r2SCAN gives cubic Nb3TiC4 (Pm-3m, No. 221) (remark: doubtful: it includes the strain energy of another functional's geometry) an energy of mixing from TiC and NbC in the Fm-3m structure of -31.11 meV/atom.